{"formula": "reaction AlH(CH3)2* → AlH(CH3)* + CH3* on Al/Ni-terminated NiAl(110) precovered with 8.5 CO per nm²", "case": "lateral cell area: 0.94 nm²", "xc": "harmonic transition-state theory on rev-vdW-DF2", "remark": "this method missed its lab check on clean surfaces' barriers; the layer rearranges into a higher form than its reference, and a lower one may exist", "common logarithm of the rate constant of the back reaction in s⁻¹ per site, at 300 °C and unit coverages": 10.3}